Simulation summary

crystal  space group  functional  result
In4GaSn  No. 123  r²SCAN  electrons per atom (filled shells, Ga 4p) 1.7; band centre from the Fermi level (filled shells, Ga 4p) -3.44 eV; electrons per atom (filled shells, Sn 5s) 1.6; band centre from the Fermi level (filled shells, Sn 5s) -6.46 eV; electrons per atom (filled shells, Sn 5p) 2.3; band centre from the Fermi level (filled shells, Sn 5p) -3.03 eV
Sr2CuRhO6  I4/m  r²SCAN  electrons per atom (filled shells, Cu 3d) 9.1; band centre from the Fermi level (filled shells, Cu 3d) -3.08 eV; electrons per atom (filled shells, Rh 4d) 6.6; band centre from the Fermi level (filled shells, Rh 4d) -4.87 eV; electrons per atom (filled shells, O 2p) 5.0; band centre from the Fermi level (filled shells, O 2p) -2.86 eV